Calculated properties

HSE06 gives C₁₂H₁₉Cl₃O₃Si₂ (P1̄) a computed band gap of 4.9 eV.
HSE06 gives GdTe₂ (P4/nmm) a computed band gap of 0.0 eV.
r2SCAN gives Pd6SnTeS (I4mm) a computed band gap of 0.0 eV.
HSE06 gives Sb₄As₃ (R3̄m) a computed band gap of 0.0 eV.
HSE06 predicts that Pu₄CeO₁₀ (I4/mmm) has a computed band gap of 2.6 eV.
HSE06 gives Y₅La₃S₈ (R3̄m) a computed band gap of 0.0 eV.
HSE06 predicts that Ag₂CeTl₂Se₄ (C2/m) has a computed band gap of 1.2 eV.
HSE06 predicts that MoGaCa₂O₆ (P2₁/c) has a computed band gap of 1.7 eV.
HSE06 gives Sr2Ca3P4 (P21/c) a computed band gap of 1.5 eV.
HSE06 gives BaGeO3 (P-1) a computed band gap of 5.2 eV.
r2SCAN+rVV10 gives LuO(IO3) (Pca21) a computed band gap of 2.7 eV.
HSE06 predicts that Rb₃Cs₂F₅ (C2/m) has a computed band gap of 7.2 eV.
HSE06 predicts that In2GePo (I-42d) has a computed band gap of 0.0 eV.
r2SCAN+rVV10 predicts that Rb2UO2S2 (C2/m) has a computed band gap of 1.7 eV.
HSE06 predicts that AgSn2Se4 (Fd-3m) has a computed band gap of 0.0 eV.
r2SCAN gives Al₂CuCo₃Hf₂ (P3m1) a computed band gap of 0.0 eV.
r2SCAN predicts that Mo₄Nd₂BaO₁₆ (C2/c) (remark: 4f levels left out) has a computed band gap of 3.8 eV.
HSE06 predicts that Hg₅O₄Br₂ (Ibam) has a computed band gap of 1.1 eV.
r2SCAN gives CsCl-type RhTi a computed band gap of 0.0 eV. Measurements on RhTi (phase not stated) find a band gap of 0 eV (a metal, no gap).
HSE06 gives ZrPbAg₂Cl₈ (P1̄) a computed band gap of 3.2 eV.
HSE06 predicts that TlY(SeO4)2 (C2/m) has a computed band gap of 5.5 eV.
r2SCAN gives HfTi4N6 (Cmcm) a computed band gap of 0.0 eV.
HSE06 gives VRhSn (F-43m) a computed band gap of 1.3 eV.
r2SCAN predicts that Ga₂NiMgLa (Imm2) has a computed band gap of 0.0 eV.
HSE06 gives SnIn₂Au₄ (R3̄m) a computed band gap of 0.0 eV.
HSE06 predicts that VAlCsF₆ (Imma) has a computed band gap of 3.5 eV.
HSE06 predicts that SnRhLiO₄ (Imma) has a computed band gap of 3.4 eV.
HSE06 gives KTl3Mo2O8 (P-3m1) a computed band gap of 4.4 eV.
HSE06 gives TmO₂H₂Br (P2₁/m) (remark: 4f levels left out) a computed band gap of 5.3 eV.
HSE06 gives CeTl₂GeS₄ (P2/m) a computed band gap of 0.9 eV.
HSE06 gives C18H20CuN6O8 (P-1) a computed band gap of 3.8 eV.
r2SCAN+rVV10 gives Au₂Cs₆I₂Br (C2/m) a computed band gap of 0.0 eV.